Simulation summary

| Formula | Space group | Method | Magnetic moment per atom [μ_B/atom] |
|---|---|---|---|
| TaAlCo3Cu | R3m | SOGGA | 0.2 |